HSE06@PBE gives a freestanding sheet of Ge2Sb2Se5 (#164) (1L nanosheet) a calculated minimum direct energy gap of 0.917 eV.
revTPSS predicts that a substitutional iron impurity at the silver site (Fe(Ag)) in AgNCO (#63) (1 in every 8 substituted) has a net μ_spin per cell of 3 μ_B and a largest local magnetic moment (spin contribution) of 2.866 μ_B.
GGA-PBEsol predicts that a neutral platinum vacancy (V(Pt)) (next to 8 Ni and 4 Pt) in Fe2Pt5Ni5 (#12) (36 atoms per supercell, pure elements as reference) has a defect formation energy of 1.75 eV.
r²SCAN predicts that the (110) face of Ba3SrCa2 (#123) (6.6 Å slab) has an electronic density of states near the Fermi level (within about 0.2 eV) of 1.343 states/eV per atom.
HSE predicts that a substitutional carbon impurity at the boron site (C(B)) (3-fold site) in TaMn2B4 (#71) (1 in every 20 substituted) has an electronic density of states near the Fermi level (within about 0.4 eV) of 0.203 states/eV per atom, a spin polarization P close to the Fermi level of 9.82 %, a net μ_spin per cell of 26.42 μ_B and a largest local magnetic moment (spin contribution) of 2.958 μ_B.
GGA-PBEsol predicts that the (100) surface of Pd3Se (Cmcm) (3.8 Å film) has a workfunction of 4.54 eV.
r²SCAN predicts that a neutral hydrogen interstitial (H(i)) in MgFePO5 (#1) (32-site supercell) has a max. displacement of host atoms of 0.192 Å.
r²SCAN predicts that Au3TaSe2S2 (#35) has a bulk modulus K of 35 GPa.
r²SCAN gives La4H3FCl8 (#44) a mean high-frequency relative permittivity of 3.396 and a static refractive index n(0) averaged over directions of 1.843.
HSE predicts that Ni8B3C (#89) has a ΔEf of -0.02 eV/atom.
SevenNet-l3i5 (machine-learned potential) predicts that BaLuAuTe3 (#63) has a bulk modulus K of 33 GPa.
PBEsol+DMFT predicts that a substitutional indium impurity at the iron site (In(Fe)) in L10 NiFe (1 in every 16 substituted) has a maximum dynamically screened moment of a d shell in the paramagnetic state of 2.329 μ_B and a largest equal-time local magnetic moment of any d shell of 2.637 μ_B.
rVV10 gives a freestanding sheet of ThSe2Cl2 (#12) (number of layers: 2) an E_vac − E_CBM of 4.73 eV.
DD-r2SCANH gives orthorhombic cadmium orthostannate a calculated largest energy gap near the Fermi level of 2.808 eV and a calculated HOMO-LUMO gap of 2.808 eV.
r²SCAN predicts that a substitutional tin impurity at the indium site (Sn(In)) in Hf2Au2In (#136) (1 in every 8 substituted) has an electronic density of states near the Fermi level (within about 0.4 eV) of 0.527 states/eV per atom.
SCAN+rVV10 predicts that Ge2Si (#157) has a calculated largest energy gap near the Fermi level of 0.355 eV and a calculated HOMO-LUMO gap of 0.355 eV.